* Ag (space group Fm-3m), free-standing 0.73 nm thick (110) film, 5 atomic layers, 300 K, current along [1-10], by projection on atomic spheres: r2SCAN proportion of the total ballistic conductance G_bal in atomic plane 1, counting from the top 19.9 %, proportion of the total ballistic conductance G_bal in atomic plane 2, counting from the top 19.9 %, proportion of the total ballistic conductance G_bal in atomic plane 3, counting from the top 20.5 %
* Si segregant at the N-terminated Cu(111)/WC-type TaN(0001) coincidence interface, solute in place of Cu, 2.9 Å away from the interface plane, areal density one solute per 0.66 nm², 4:3 cell matching, rotation angle 30°, TaN in-plane strains of -0.6% and -0.6%: r2SCAN (remark: not checked against measurements; an idealized interface, with no sites tried inside the TaN) segregation energy relative to a substitutional site in bulk Cu (negative = favorable segregation) 0.00 eV
* HCl on the Al/Ni-terminated (110) surface of NiAl: detailed balance with unit sticking on optB88-vdW//rev-vdW-DF2 (remark: the same calculation in rev-vdW-DF2 missed its lab check on binding energies) log₁₀ of the desorption rate coefficient in s⁻¹ at 200 °C 11.2, log₁₀ of the desorption rate coefficient in s⁻¹ at 300 °C 11.6, log₁₀ of the desorption rate coefficient in s⁻¹ at 400 °C 11.9
* a 5-layer stack of MoS2 in AbA BaB AcA CbC BcB stacking, sites lettered from the bottom, anions in capitals: HSE06 on r2SCAN+rVV10 geometries (remark: not checked against measurements) computed energy band gap 1.48 eV
* Langmuir–Hinshelwood reaction between Al(N(CH3)2)3* and IrF6* yielding Al(N(CH3)2)3F* and IrF5* on the Al/Ir-terminated IrAl(110) slab: rev-vdW-DF2 (remark: this method missed its lab check; the surface itself rearranges; only an estimate, as no saddle converged; the top lies below the separated reactants or products) E_TS − E_IS, with the reactants adsorbed separately as the initial state -0.17 eV
* the aqueous equilibrium [TiF3(H2O)3] + F⁻ ⇌ [TiF4(H2O)2]⁻ + H2O: r2SCAN-D4/SMD//B3LYP-D4 with 12 explicit outer waters (remark: the same calculation in ωB97M-V/SMD missed its lab check; the method's mean absolute error on like measurements is 1.9 log units) log₁₀ K_bind (25 °C) 2.8
* adsorbed AlHI2 on Al-terminated RuAl(100): r2SCAN+rVV10//rev-vdW-DF2 (remark: the same calculation in rev-vdW-DF2 missed its lab check on binding energies) G_ads (harmonic), 10 Pa, 200 °C -1.59 eV, G_ads (harmonic), 10 Pa, 300 °C -1.31 eV, G_ads (harmonic), 10 Pa, 400 °C -1.03 eV
* molecule of O2 occupying an interstice in an amorphous oxide of Ga and Zn in the atomic ratio 1:1, site: beside a void, form at q = 0: triplet O2, metal bonds: none on either O: r2SCAN (remark: a learned potential made the glass; not checked against measurements, and a related check on crystals missed; one site in one model; includes a lasting rearrangement of the glass) defect correlation energy U_eff -0.79 eV
* isolated system of one neutral technetium atom and one neutral tellurium atom, lowest potential curve found, separated-atom asymptote set to zero: scalar-relativistic LDA (remark: not checked against measurements) E_int at R = 0.35 Å 8595.8 eV, E_int at R = 0.4 Å 5910.5 eV, E_int at R = 0.45 Å 4253.7 eV, E_int at R = 0.5 Å 3163.4 eV, E_int at R = 0.6 Å 1810.1 eV, E_int at R = 0.7 Å 1040.4 eV
* gaseous GaCl3(NHMe2)⁻, doublet, anion of: trichloro(dimethylamine)gallium: ωB97X-D3(BJ) shortest center-to-ligand Ga-Cl distance 2.294 Å, max. central atom-ligand distance d(Ga-Cl) 2.471 Å, Ga–N interatomic distance 2.168 Å, smallest Cl–Ga–Cl bond angle 104 degrees, largest Cl–Ga–Cl bond angle 147 degrees, min ∠Cl-Ga-N 81 degrees
* otherwise H-covered 4H-SiC(0001), reaction CH3Cl(g) → CH3* + Cl* (dissociative adsorption) at two neighbouring top atoms (bare Si and bare Si), surface supercell of 0.98 nm²: RPBE//r2SCAN+rVV10 (remark: r2SCAN+rVV10 missed its lab check on barriers; a spin crossing wasn't calculated; its electronic state is in doubt) energy of the transition state above the separated reactants 0.38 eV
* gaseous W(CO)4: ωB97M-V//PBE0-D3(BJ) ground-state spin multiplicity 1